Calculated properties

crystal & symmetry & case & method & remark & result \\
\hline
Ni2Si & Pnma & 0.2 at.% excess Ni & r2SCAN + dilute-defect thermodynamics & this method missed its lab check on diffusion in compounds & apparent activation energy for a-axis diffusion by the Ni vacancy mechanism at 300 °C, vacancy formation plus migration 2.54 eV; Q$_{eff}$ ∥ a (300 °C, Si antisite-vacancy pair, formation + migration) 5.67 eV; effective activation energy for Ni interstitial-mediated diffusion along the a axis at 300 °C (formation + migration) 3.32 eV; effective activation energy for Si interstitial-mediated diffusion along the a axis at 300 °C (formation + migration) 5.80 eV \\
Al$_{3}$Ni & #62 & Al-rich by 0.2 at.% & r2SCAN + dilute-defect thermodynamics & this method missed its lab check on diffusion in compounds; a lower path may exist & apparent activation energy for a-axis diffusion by the Ni vacancy mechanism at 300 °C, vacancy formation plus migration 2.72 eV; Q$_{eff}$ ∥ a (300 °C, Al antisite-vacancy pair, formation + migration) 3.06 eV; Q$_{eff}$ ∥ a (300 °C, Ni antisite-vacancy pair, formation + migration) 5.43 eV \\
NiSi$_{2}$ & #225 & Si-rich by 0.2 at.% & r2SCAN + dilute-defect thermodynamics & this method missed its lab check on diffusion in compounds; which defect holds an off-stoichiometry is unsure & E$_{a}$,eff(V_Ni, 300 °C), formation plus migration 2.28 eV; E$_{a}$,eff(V_Si, 300 °C), formation plus migration 2.30 eV; E$_{a}$ = E$_{f}$ + E$_{m}$ for diffusion mediated by Ni antisite-vacancy pairs at 300 °C, effective value 4.85 eV; effective E$_{a}$ of diffusion by the divacancy mechanism at 300 °C, sum of formation and migration energies 2.62 eV; total effective activation energy Q for diffusion by Ni_i at 300 °C, sum of interstitial formation and migration terms 5.14 eV; total effective activation energy Q for diffusion by Si_i at 300 °C, sum of interstitial formation and migration terms 4.36 eV \\